| Crystal | Symmetry | Case | Theory | Ionization potential (IP) [eV] |
|---|---|---|---|---|
| monoclinic yttrium magnesium vanadium oxide Y2MgVO6 | P21/c, no. 14 | (001) surface, terminated by Y2O2 over 2 O, from the bulk band edges | hybrid DFT (HSE06) | 4.41 |
| zeolite Li-ABW (LiAlSiO4·H2O) | - | (100) surface, terminated by O over H2O, from the bulk band edges | hybrid DFT (HSE06) | 8.23 |
| CsUO2(SeO3)Cl | P21/c | (010) surface, ending in half a plane of Cs over O, Cl, 2 O, USe, O, O, O, O, USe, 2 O, Cl, O, 2 Cs and O, from the bulk band edges | hybrid DFT (HSE06) | 7.42 |
| monoclinic strontium aluminum niobium oxide SrAlNbO5 | C2/c, no. 15 | (110) surface, terminated by Sr over O, from the bulk band edges | hybrid DFT (HSE06) | 5.04 |